First-principles data

Q: What does DFT-r2SCAN give for VRuPt<sub>2</sub> in P4/mmm?
A: The electrons per atom (filled shells, V 3d) is 3.8, the band centre from the Fermi level (filled shells, V 3d) is -2.38 eV, the electrons per atom (filled shells, Ru 4d) is 7.3, the band centre from the Fermi level (filled shells, Ru 4d) is -2.80 eV, the electrons per atom (filled shells, Pt 5d) is 8.8 and the band centre from the Fermi level (filled shells, Pt 5d) is -4.35 eV.

Q: What does DFT-r2SCAN give for Hf<sub>6</sub>Rh<sub>7</sub>Al<sub>16</sub> in Fm-3m?
A: The electrons per atom (filled shells, Hf 5d) is 3.1, the band centre from the Fermi level (filled shells, Hf 5d) is -1.85 eV, the electrons per atom (filled shells, Rh 4d) is 8.5, the band centre from the Fermi level (filled shells, Rh 4d) is -3.07 eV, the electrons per atom (filled shells, Al 3p) is 2.2 and the band centre from the Fermi level (filled shells, Al 3p) is -3.63 eV.

Task: estimate the DFT-r2SCAN result for NiIrCu in Cmcm.
Answer: electrons per atom (filled shells, Ni 3d) 8.8, band centre from the Fermi level (filled shells, Ni 3d) -2.02 eV, electrons per atom (filled shells, Ir 5d) 8.0, band centre from the Fermi level (filled shells, Ir 5d) -3.66 eV, electrons per atom (filled shells, Cu 3d) 9.7 and band centre from the Fermi level (filled shells, Cu 3d) -2.84 eV

Task: estimate the r2SCAN+rVV10 result for C9H25NOPbSi2 in P-1, No. 2.
Answer: electrons per atom (filled shells, O 2p) 4.7 and band centre from the valence band top (filled shells, O 2p) -3.18 eV